First-principles data

Task: estimate the DFT-HSE06 result for CdSn2O2I2 (space group C2/m).
Answer: computed energy gap 2.33 eV